Calculated properties

bare Al(111), surface Al atom (bonded to 8 Al, and to Sn of the adsorbate; 0.1 Å above the adsorbate-free surface's top heavy atom; one of 2 alike) beside reacted Sn(NMe2)4 (split into C6H18N3Sn (on Al) and C2H6N (on Al)), coverage 0.91 per nm²
functional: PBEsol ΔSCF on r²SCAN+rVV10 geometries
remark: its lab check passed, but had no case like this; other products may be lower
BE(Al 2p3/2) relative to the Fermi edge with single-line experimental calibration: 72.59 eV
binding energy offset of the aluminum 2p3/2 photoemission peak from the substrate's own peak: -0.05 eV

bare a-Al2O3 surface, surface Al atom (bonded to 3 O, and to O of the adsorbate; 0.1 Å below the adsorbate-free surface's top heavy atom) beside reacted acetic acid (split into C2H3O2 (on Al) and H (on O)), coverage 0.90 per nm²
functional: PBEsol ΔSCF on r²SCAN+rVV10 geometries
remark: one small patch, and a learned potential made the glass; its calibration, in a metal, may not carry over; other products may be lower
Al 2p3/2 core-level binding energy (CLBE, from the surface's pre-adsorption vacuum level, aligned to one measured peak): 79.64 eV